AlFeMo [No. 164] by GAM (remark: not the ground state) -> formation enthalpy 0.00 eV per atom
As2Ga3In3Sb4 [No. 156] by optB86b-vdW -> formation enthalpy -0.10 eV per atom
BrC2N2Na [No. 12] by DFT-PBEsol -> formation enthalpy 0.15 eV per atom
CoAsS [Pca21] by MS1 -> formation enthalpy -0.55 eV per atom
InScSe2 [No. 160] by SevenNet-l3i5 (machine-learned potential) -> formation enthalpy -1.15 eV per atom
Al6LuY [No. 187] by DFT-r2SCAN -> formation enthalpy -0.45 eV per atom
AuInNi [No. 216] by DFT-r2SCAN -> formation enthalpy -0.07 eV per atom
Ca2HgSSe2 [No. 36] by PET-MAD-S 1.6 (machine-learned potential) -> formation enthalpy -1.50 eV per atom
AgBiO2 [C2/m] by DFT-PBEsol -> formation enthalpy -0.76 eV per atom
ordered LaCo4Al0.5Ga0.5 [No. 71] by optB88-vdW (remark: doubtful: it includes the strain energy of another functional's geometry) -> formation enthalpy -0.19 eV per atom
BiGa4P2Sb [No. 115] by DFT-r2SCAN -> formation enthalpy -0.22 eV per atom
AsGe2LaPt [No. 107] by OFR2 -> formation enthalpy -0.76 eV per atom
Mg2O6ScW [No. 146] by WC (remark: doubtful: it includes the strain energy of another functional's geometry) -> formation enthalpy -2.71 eV per atom
ordered Si3Sn0.5Ge1.5C [No. 42] by DFT-PBEsol -> formation enthalpy 0.29 eV per atom
CsMgAgSe2 [Cmme] by r2SCAN+D3(BJ) -> formation enthalpy -1.13 eV per atom
ordered La2YSn0.5Si0.5C [No. 139] by DFT-HSE06 -> formation enthalpy -0.51 eV per atom